DFT results

- CuNpBr$_6$ (space group #5): r²SCAN+U+rVV10 centroid of the occupied Br 4p PDOS (E$_{VBM}$ = 0) -1.91 eV
- neptunyl difluoride (space group #166): r²SCAN+rVV10 centroid of the occupied Np 6d PDOS (E$_{VBM}$ = 0) -4.35 eV, centroid of the occupied Np 5f PDOS (E$_{VBM}$ = 0) -2.04 eV, centroid of the occupied O 2p PDOS (E$_{VBM}$ = 0) -3.22 eV
- KMnThSe$_4$ (space group #11): r²SCAN+rVV10 centroid of the occupied Th 5f PDOS (E$_{VBM}$ = 0) -1.61 eV, electron occupation of the 4p subshell per selenium atom 4.6, centroid of the occupied Se 4p PDOS (E$_{VBM}$ = 0) -2.41 eV
- FeNpBr$_6$ (space group #162): r²SCAN+U+rVV10 centroid of the occupied Br 4p PDOS (E$_{VBM}$ = 0) -1.95 eV
- MnSbO4 (space group I41md): r²SCAN+U centroid of the occupied O 2p PDOS (E$_{VBM}$ = 0) -4.02 eV
- K2Y2UTe6 (space group C2/m): r²SCAN+rVV10 centroid of the occupied Te 5s PDOS (E$_{VBM}$ = 0) -10.32 eV, centroid of the occupied Te 5p PDOS (E$_{VBM}$ = 0) -1.90 eV
- Li$_2$UNpN$_4$ (space group #119): DFT (r2SCAN) centroid of the occupied U 6d PDOS (E$_{VBM}$ = 0) -3.98 eV, centroid of the occupied U 5f PDOS (E$_{VBM}$ = 0) -2.39 eV, centroid of the occupied Np 6d PDOS (E$_{VBM}$ = 0) -3.60 eV
- Ag$_2$NpBr$_6$ (space group #162): r²SCAN+rVV10 centroid of the occupied Br 4p PDOS (E$_{VBM}$ = 0) -2.43 eV
- Na2Au2UTe4 (space group C2/m): r²SCAN+rVV10 centroid of the occupied Te 5s PDOS (E$_{VBM}$ = 0) -11.50 eV, electron occupation of the 5p subshell per tellurium atom 4.5, centroid of the occupied Te 5p PDOS (E$_{VBM}$ = 0) -2.93 eV
- Rb$_2$HgNbBr$_6$ (space group #166): r²SCAN+rVV10 centroid of the occupied Br 4p PDOS (E$_{VBM}$ = 0) -3.27 eV
- Cs$_6$InS$_4$ (space group #186): r²SCAN+rVV10 centroid of the occupied S 3p PDOS (E$_{VBM}$ = 0) -3.48 eV
- KAuPuSe$_3$ (space group #63): r²SCAN+rVV10 centroid of the occupied Pu 5f PDOS (E$_{VBM}$ = 0) -1.43 eV, electron occupation of the 4p subshell per selenium atom 4.5, centroid of the occupied Se 4p PDOS (E$_{VBM}$ = 0) -2.50 eV